According to RPBE + dilute-defect thermodynamics, ZrSi (space group Cmcm) (0.2 at.% excess Zr) (remark: the same calculation in r2SCAN missed its lab check on diffusion in compounds; a lower path may exist) has an effective activation energy at 300 °C of diffusion by the Zr interstitial, formation plus migration (along b) of 7.40 eV.